Computed values

1. HCOOH(ads) → HCO(ads) + OH(ads) on Ir(211) at an acac precoverage of 1.6 nm⁻², 1.82 nm² cell, acac: acetylacetonate: harmonic transition-state theory on rev-vdW-DF2 (remark: this method missed its lab check on clean surfaces' barriers; the layer has a lower arrangement that the search missed; counts from the reactant's rearranged layer; the top may be too high, as its layer is in a higher form than the reactant's; the search may have missed a lower arrangement of the layer) log10 of the reverse rate constant in s⁻¹ at 300 °C, per site at unit coverages -1.4
2. reaction Ru(cymene)* → Ru(cyclo[C(CH(CH3)2)CHCHC(CH2)CHCH])* + H* on Ru(0001), cymene: p-cymene: harmonic transition-state theory on r2SCAN+rVV10//rev-vdW-DF2 (remark: the same calculation in rev-vdW-DF2 missed its lab check on barriers; an adsorbate's ring lies on the surface, and has nearly left its metal) log10 of the reverse rate constant in s⁻¹ at 300 °C, per site at unit coverages -0.2
3. reaction Mo(PhMe)2* + O* → Mo(PhMe)* + cyclo[C(CH3)(O)CHCHCHCHCH]* on Mo(110): harmonic transition-state theory on RPBE//rev-vdW-DF2 (remark: an adsorbate's ring lies on the surface, and has nearly left its metal; the path may rise further; only an estimate, as no saddle converged) log10 of the reverse rate constant in s⁻¹ at 300 °C, per site at unit coverages -0.1
4. reaction Rh(MeCp)* + O* → Rh(cyclo[C(CH2)CHCHCHCH])* + OH* on Rh(111): harmonic transition-state theory on optB88-vdW//rev-vdW-DF2 (remark: the same calculation in rev-vdW-DF2 missed its lab check on barriers; an adsorbate's ring lies on the surface, and has nearly left its metal; the barrier may be too low, as DFT didn't follow the whole path) log10 of the reverse rate constant in s⁻¹ at 300 °C, per site at unit coverages 5.9